DFT results

Task: estimate the DFT-HSE06 result for ordered Cd<sub>0.75</sub>Zn<sub>0.25</sub>O [#215].
Answer: lowest optical phonon frequency at Γ (imaginary shown as negative) 83.69 1/cm

Task: estimate the BEEF-vdW result for CGaSc<sub>2</sub>Ti [#123].
Answer: lowest optical phonon frequency at Γ (imaginary shown as negative) 120.6 1/cm

Task: estimate the SevenNet-l3i5 (machine-learned potential) result for AsBi<sub>3</sub>Ga<sub>4</sub> [#160].
Answer: lowest optical phonon frequency at Γ (imaginary shown as negative) 24.83 1/cm

Task: estimate the DFT-HSE06 result for CaCuLa [#63].
Answer: lowest optical phonon frequency at Γ (imaginary shown as negative) 46.82 1/cm